Calculated properties

surface-hydroxylated m-HfO2(001) (7.6 OH_br/nm²), C atom (bonded to H, N and C; one of 2 alike) of intact adsorbed pyridine, coverage 0.95 per nm² by r²SCAN ΔSCF on r²SCAN+rVV10 geometries (remark: its lab check passed, but had no case like this) → EB(C 1s) (adsorbate-free surface E_vac = 0, calibrated to one experimental line) 291.08 eV
α-cristobalite SiO2(101) with 4.9 single silanols per nm², C atom (in C9H22O4V; bonded to 3 H and C; one of 6 alike) of the adsorbed product of the step O-H* + VO(OiPr)3 → O-V(OH)(OiPr)3*, coverage 0.61 per nm² by PBEsol ΔSCF on r²SCAN+rVV10 geometries (remark: its lab check passed, but had no case like this; the product may have lower forms) → EB(C 1s) (adsorbate-free surface E_vac = 0, calibrated to one experimental line) 290.33 eV